DFT results

tetragonal Al2MoRh3 (space group P4/mmm)
functional: vdW-DF-cx
remark: doubtful: it includes the strain energy of another functional's geometry
formation energy: -0.73 eV/atom

monoclinic Ag2BaSSiTe3 (space group Cm), germanium at the silicon position, 1 out of 4
functional: PET-OMAD-S (machine-learned potential)
substitutional energy: 0.35 eV